Computed values

* gas-phase reaction InMe2(GeH3) → InMe2 + GeH3: PBE0-D3(BJ) length of the In-Ge bond to the dissociating ligand before dissociation 2.611 angstrom, total Wiberg-Mayer bond order to the leaving ligand 0.91, relaxed force constant of the bond that breaks 112 N/m, Bader charge of the leaving ligand in the reactant -0.24 e, D_e to unrelaxed fragments 264 kJ mol⁻¹